formula & symmetry & method & result \\
\hline
TaVCrRu & P4mm & MACE-MPA-0 (machine-learned potential) & shear modulus (Hill average) 106.9 GPa; Young's modulus (Hill average) 281.1 GPa; elastic constant C11 440.9 GPa; elastic constant C12 155.4 GPa; elastic constant C13 163.9 GPa; elastic constant C33 420.1 GPa \\
Mg3BeP2N6 & P1 & PET-OMAD-S (machine-learned potential) & shear modulus (Hill average) 94.20 GPa; Young's modulus (Hill average) 238.2 GPa; highest zone-centre vibration of the computed cell 1049 cm⁻¹; energy of mixing from Mg2PN3 and Be2PN3 in the Cmc21 structure 36.57 meV/atom; Poisson's ratio (Hill average) 0.265; longitudinal speed of sound in a polycrystal 9.694 km/s \\